{"compound": "t-phase ZrO2 (P42/nmc) with 3.12% Ca (cation-site basis) and 1.56% compensating O vacancies (O-site basis)", "system": "in-plane lattice fixed to the polar phase's (001) plane at 0% biaxial strain, most stable orientation of this phase, one Zr31CaO63 special quasirandom structure", "method": "PBEsol", "remark": "the same calculation in r2SCAN+rVV10 missed its lab check", "energy above the polar Pca2_1 film [meV per formula unit]": 22.0}
{"compound": "amorphous GeS2", "system": "reaction Ge-S + H2O → Ge-OH + H-S of one molecule with one Ge-S bond, at one 2.15 Å bond picked for a low transition state, with the attacked Ge bonded to 3 S, and the leaving S to 2 Ge at an angle of 105° to the bond", "method": "transition-state theory on r²SCAN+rVV10", "remark": "not checked against measurements; a learned potential made the glass; the attacked bond doesn't fully break; no tunnelling or back reaction", "log10 prefactor (s⁻¹, incl. ZPE term, 25 °C)": 14.6, "base-10 logarithm of the unimolecular rate constant in s⁻¹ for reaction of the pre-reactive complex at 400 °C": 5.1, "log₁₀ of the pseudo-first-order rate constant per bond in s⁻¹, in equilibrium with gas at 1 bar and 400 °C": 5.1, "log10 prefactor (s⁻¹, incl. ZPE term, 400 °C)": 13.7, "base-10 logarithm of the unimolecular rate constant in s⁻¹ for reaction of the pre-reactive complex at 900 °C": 8.5, "log₁₀ of the pseudo-first-order rate constant per bond in s⁻¹, in equilibrium with gas at 1 bar and 900 °C": 6.5}